Computed values

| Compound | Space group | Case | Theory | Remark | Result |
|---|---|---|---|---|---|
| solution-phase reaction Si(OCH2CH3)4 + H2O → CH3CH2OH + Si(OH)(OCH2CH3)3 (solvent: water) | - | non-ionized species at 1 mol·L⁻¹ in pure water, solvent not modeled explicitly | r2SCAN-D4/SMD//B3LYP-D4 | checked against only a few measurements | Gibbs free energy change for the reaction at 25 °C -15.8 kJ mol⁻¹ |
| HfSiO4 | I41/amd | Ga_Si center | r2SCAN | - | nearest-neighbour distance dNN of Ga (neighbour: O), charge 0 1.76 angstrom; displacement of Ga from the lattice site in charge state 0 0.17 angstrom; nearest-neighbour distance dNN of Ga (neighbour: O), charge -1 1.79 angstrom; displacement of Ga from the lattice site in charge state -1 0.00 angstrom; nearest-neighbour distance dNN of Ga (neighbour: O), charge -3 1.81 angstrom; displacement of Ga from the lattice site in charge state -3 0.93 angstrom |
| the reaction CoH(PF3)4(g) + 1/2 Si2Cl6(g) + H2(g) → CoSi(s) + 4 PF3(g) + 3 HCl(g) | - | - | ωB97M-V with measured sublimation enthalpies and rev-vdW-DF2's formation energy of the solid | this method missed its lab check | enthalpy of reaction at 298 K 1.78 eV |
| homogeneous gas-phase protolytic reaction between Ir(CH2CHCH2)(CO)3 and HI producing IrI(CO)3 and CH3CHCH2 | - | - | ωB97M-V//ωB97X-D3(BJ) | this method missed its lab check on transition metals' reaction enthalpies | enthalpy of reaction at 298 K -90.8 kJ mol⁻¹; ΔGr at 1 bar and 100 °C -105.3 kJ mol⁻¹; ΔGr at 1 bar and 200 °C -109.0 kJ mol⁻¹; ΔGr at 1 bar and 300 °C -112.4 kJ mol⁻¹; ΔGr at 1 bar and 400 °C -115.7 kJ mol⁻¹ |
| C-substituted NiAl(110) (one Al replaced in the terminating Al/Ni plane) | - | C does not stay on-site when relaxed | rev-vdW-DF2 | this method missed its lab check on pure metals | formation energy of substitutional C at the Al site with respect to CH4(g) − 2 H2(g) and Al(s) 4.54 eV |
| the aqueous conversion of [Ge(H2SiO4)(OH)4]²⁻ (trigonal bipyramidal, singlet, ligand bound by 1 O, protonated at O ×2) to [Ge(H3SiO4)(OH)5]²⁻ (octahedral, singlet, ligand bound by 1 O, protonated at O ×3) | - | balanced by liquid water; ligand, in any protonation state: silicate | r2SCAN-D4/SMD//B3LYP-D4 with no outer waters | not checked against measurements | standard Gibbs energy difference (products − reactants) at 25 °C -0.4 kJ mol⁻¹ |
| bare TiN(100) | - | SiH2I2 adsorbed on a full inhibitor layer of aniline (bound by aniline → C6H6N* + ½ H2; 4.5 per nm²), less one molecule per cell,, 1.78 nm² cell, gas at 10 Pa | transition-state theory on optB88-vdW//r2SCAN+rVV10 | not checked against measurements; with estimated vibrations | log10 θeq of the intact molecule at 400 °C, neglecting reactions -6.7 |
| gas-phase reaction ZnMe2(NH3) → ZnMe2 + NH3 | - | - | a collision-limit estimate on CCSD(T)//PBE0-D3(BJ) | not checked against measurements | log₁₀ of the upper-bound high-pressure-limit rate coefficient in s⁻¹ at 200 °C 12.1; log₁₀ of the upper-bound high-pressure-limit rate coefficient in s⁻¹ at 300 °C 12.6; log₁₀ of the upper-bound high-pressure-limit rate coefficient in s⁻¹ at 400 °C 13.0 |
| amorphous InGaZnO4 quenched at 3 K/ps | - | In atom (bonded to 6 O; to 5 O without the defect; 3.59 Å from the defect) at interstitial H (charge -1; as a hydroxyl; nearest metals Ga at 2.4 Å, Zn at 2.5 Å, Ga at 2.5 Å, Zn at 2.7 Å and Zn at 2.8 Å) | HSE06 on r2SCAN geometries | such values missed their lab check, which had only other elements; a learned potential made the glass; it may ionize in a larger cell; metals trap two of the electrons, and in HSE06 such forms are almost never as stable as charge +1; includes a lasting rearrangement of the glass | ¹¹⁵In nuclear quadrupole coupling constant (C_Q) -373 MHz |
| reaction RhCl(PF3)2* + Si* → Rh(PF3)2* + SiCl* on Si-terminated MnP-type RhSi(011) (axes b < a < c) | - | - | harmonic transition-state theory on RPBE//rev-vdW-DF2 | a lower minimum lies just before the saddle | log10 of the forward reaction rate per site in s⁻¹ at unit coverages and 200 °C 7.7; log10 of the forward reaction rate per site in s⁻¹ at unit coverages and 300 °C 8.6; log10 of the forward reaction rate per site in s⁻¹ at unit coverages and 400 °C 9.2 |
| Si0.5Ge0.5(100)-(2×1), with one Cl on each dimer atom | - | reaction Cl* + Si2H6 → H* + SiH2(SiH3)Cl, 1.22 nm² cell | r2SCAN+rVV10 | one random arrangement of the alloy | dTS(Si–Cl) of the bond formed in the reaction 2.53 angstrom; dTS(H–Si) of the bond formed in the reaction 1.61 angstrom; Cl–Si separation at the saddle point for the bond that breaks 2.34 angstrom; Si–H separation at the saddle point for the bond that breaks 1.74 angstrom; TS imaginary frequency (lower bound) 316 cm^-1; ZPE correction to ETS (reference: separated reactants) 0.02 eV |
| gas-phase reaction [WMe5]2 → 2 WMe5 | - | - | ωB97M-V//PBE0-D3(BJ) | not checked against measurements; unsure, as CCSD(T) disagrees | Δ_dissH(298 K) 19.4 kJ mol⁻¹; free energy change ΔG for the reaction at 298 K, 1 bar -65 kJ mol⁻¹; free energy change ΔG for the reaction at 500 K, 1 bar -120 kJ mol⁻¹; free energy change ΔG for the reaction at 700 K, 1 bar -174 kJ mol⁻¹ |
| initially unpassivated InP(110) with hydrogen adsorbed to an areal density of 1.4 atoms/nm² | - | 1.47 nm² surface cell | rev-vdW-DF2//r2SCAN+rVV10 | r2SCAN+rVV10 missed its lab check on level shifts | change in the vacuum level from the unmodified surface, with potentials aligned deep in the slab -0.27 eV |
| Co(C2H5)Cl* → CoCl* + C2H5* on Co(0001) | - | - | RPBE//rev-vdW-DF2 | this method puts whole depositions too far uphill | energy of reaction with all species adsorbed separately 0.08 eV |
| bare ruthenium(0001) | - | tricarbonyl(trimethylenemethane)ruthenium adsorbed on a full inhibitor layer of CF3COOH (bound by CF3COOH → C2O2F3* + ½ H2; 6.3 per nm²), 1.57 nm² supercell | r2SCAN+rVV10 | not checked against measurements | ΔE_ads for the molecularly adsorbed state (negative = stable) -0.36 eV |
| gaseous MoO2Cl(NEtMe)⁻ | - | doublet, anion of: chloro(ethylmethylamido)dioxomolybdenum | ωB97X-D3(BJ) | - | energy of zero-point vibrations 3.195 eV |
| gaseous WOF4(py) | - | py: pyridine | PBE0-D3(BJ) | - | coordination bond length W-O, central atom to ligand 1.678 angstrom; coordination bond length W-F, central atom to ligand 1.860 angstrom; coordination bond length W-N, central atom to ligand 2.401 angstrom; IAO atomic charge at the W center 2.24 e; Bader charge of the central W atom 3.31 e |
| amorphous-phase HfAl2O5 | - | reaction Al-O + H2O → Al-OH + H-O of one molecule with one Al-O bond, at a representative 1.77 Å Al–O bond, with the attacked Al coordinated by 4 O, and the leaving O by 2 Al and 1 Hf at 113° and 142° to that bond | PBE0-D3(BJ) on r2SCAN+rVV10 geometries | not checked against measurements; a learned potential made the glass; other bonds change too; the search is unsure in glasses with a metal | relative energy ΔE of the reactant complex (free gas + empty glass = 0) 0.45 eV |
| hydroxyl-terminated α-Al2O3(0001) at a bridging OH coverage of 15.3 nm⁻² | - | Al atom (bonded to 3 F, and to O of the surface) of intact adsorbed AlF3, coverage 0.73 × 10¹⁴ cm⁻² | HSE06 ΔSCF on r2SCAN+rVV10 geometries | its lab check passed, but had no case like this; its calibration, in a metal, may not carry over | Al 2p3/2 binding energy (referenced to the vacuum level of the adsorbate-free surface, calibrated to one measured line) 79.49 eV |
| hydrogenated amorphous silicon nitride (SiN:H) with 20% H (modelled as Si44N62H26) | - | reaction Si-H + HF → Si-F + H2 of one molecule with one Si-H bond, at one 1.47 Å bond picked as typical, with the attacked Si bonded to H at 1.47, N at 1.74, N at 1.75 and N at 1.77 Å, and the leaving H to 1 Si, before the molecule comes | r2SCAN+rVV10 | the glass is a bond-switching model | net Bader charge of the silicon atom under attack 2.98 e; q_Bader(leaving H) -0.66 e |
| SiCl4 adsorbed on bare Ag(111) | - | coverage 0.87 per nm², intact | r2SCAN+rVV10 | at best metastable, as a reacted form is lower in r2SCAN+rVV10 | surface deformation energy 0.00 eV; ΔE_def of the adsorbate 0.00 eV; adsorbate-surface interaction energy E_int at the adsorbed geometry -0.51 eV; non-local van der Waals contribution to the adsorption energy -0.38 eV; ZPE change on adsorption 0.01 eV; highest harmonic vibrational frequency of the adsorbate 615 cm^-1 |
| gas-phase reaction V(O)Me3 → V(O)Me2 + Me | - | - | PBE0-D3(BJ) | - | V-C bond length to the leaving ligand in the reactant 2.003 angstrom; total Wiberg-Mayer bond order to the leaving ligand 0.88; relaxed bond stiffness (inverse compliance) of the bond being cleaved 219 N/m; q_Bader(LG), reactant (LG = leaving group) -0.38 e; electronic dissociation energy to unrelaxed fragments 275 kJ mol⁻¹ |
| c-Si | - | In_Si–Zn_Si, charge 0, spin 1/2, about Cs symmetry, nucleus: Zn with 3 Si at 2.32 to 2.38 Å and 1 In at 2.89 Å, part of the defect, 2.38 Å from the atom with the most spin | DD-PBE0 on HSE06 geometries | the cell is far too small for this state | CQ(⁶⁷Zn) 58.3 MHz; spin-up minus spin-down electron count in the atom's Voronoi cell 0.066 electrons |
| gas-phase reaction MgBr2 + NH3 → MgBr(NH2) + HBr | - | - | r2SCAN-D4//PBE0-D3(BJ) | not checked against measurements | reaction enthalpy at 298 K 141.1 kJ mol⁻¹ |
| wurtzite GaN co-doped with Ca (8.33% of cation sites) and Ti (8.33% of cation sites) | - | (0001) epitaxial film, +2% biaxial strain, alloy modeled by one Ga40Ca4Ti4N48 SQS | LDA | not checked against measurements | kt^2 6.5 % |
| amorphous Si3N4 with 4.3 NH2 and 4.3 NH per nm² | - | (3-aminopropyl)triethoxysilane adsorbed, 1.16 nm² cell | transition-state theory on HSE06-D3(BJ)//r2SCAN+rVV10 | not checked against measurements; crowded by its periodic images; one patch of a glass that a learned potential made; the slab has a lower form | Arrhenius activation energy of molecular desorption at 250 °C 1.33 eV; log10(k_des/s⁻¹) for molecular desorption at 150 °C 4.8; log10(k_des/s⁻¹) for molecular desorption at 250 °C 7.9; log10(k_des/s⁻¹) for molecular desorption at 350 °C 9.9; log10(k_des/s⁻¹) for molecular desorption at 450 °C 11.4 |
| P in place of one Si atom 2.5 Å below the Si-terminated tetragonal MoSi2(112) surface | - | - | r2SCAN+rVV10 on rescaled rev-vdW-DF2 geometries | the same calculation in rev-vdW-DF2 missed its lab check on pure metals | energy change on replacing one silicon atom with phosphorus drawn from gaseous PH3 less 3/2 H2, the removed atom going to solid silicon -0.06 eV; energy of the impurity at this site relative to the same kind of site 4.4 Å deep (negative means more stable here) 0.01 eV |
| monoclinic As2Se3 | P21/c | Si_As center, Wyckoff site 4e with 3 Se neighbors at an average distance of 2.42 Å, under the growth conditions most favorable to the defect, Δμ_Si = -1.05 eV and Δμ_As = 0 eV relative to the elemental phases | r2SCAN+rVV10 with HSE06 band edges | not checked against measurements | defect formation energy at the valence band maximum (q = +1) 0.28 eV; defect formation energy at the valence band maximum (q = 0) 1.41 eV; defect formation energy at the valence band maximum (q = -1) 2.61 eV; formation energy for EF in the middle of the band gap 1.27 eV |
| c-In2O3 | - | Zn_i center, defect charge +2, carrier-phonon scattering not included | r2SCAN + T-matrix and Boltzmann transport | this method missed its lab check on dopants that give free carriers; the defect's scattering is probably a little low | κph (T = 300 K, n_def = 1 × 10¹⁷ cm⁻³) 13.4 W/(m·K); lattice thermal conductivity at room temperature for a defect concentration of 1 × 10¹⁸ cm⁻³ 13.3 W/(m·K); κL at room temperature with 1 × 10¹⁹ defects/cm³ 12.4 W/(m·K); phonon thermal conductivity at room temperature and a defect density of 1 × 10²⁰ cm⁻³ 8.88 W/(m·K) |
| CsCl-type CdSr | - | at the r2SCAN equilibrium geometry | LAK | - | average Fermi velocity 7.68 ×10⁵ m/s |
| adlayer of NH on the Si termination of NbSi2(10-12) | - | surface cell area 1.53 nm² | RPBE//rev-vdW-DF2 | not checked against measurements; the surface itself rearranges | mean reaction energy per adsorbate for forming the adlayer from NH3(g) and H2(g), at 16.3 nm⁻² 0.16 eV; mean reaction energy per adsorbate for forming the adlayer from NH3(g) and H2(g), at 17.6 nm⁻² 0.30 eV |
| a regular Si-Si bond with added H near the interface of Si4O5N2 on Si(001) | - | 1.0 Å into the Si from interface 1 | HSE06 | one site in one model; the defect moves or rebonds away from this site | total spin magnetization in charge state 0 1 Bohr magnetons; d(H–Si), shortest bond of the H atom, q = 0 1.491 angstrom; net atomic charge on the H atom from IAO population analysis, charge state 0 -0.14 e; peak single-atom spin from Hirshfeld population analysis, on Si, in the 0 charge state 0.49 Bohr magnetons |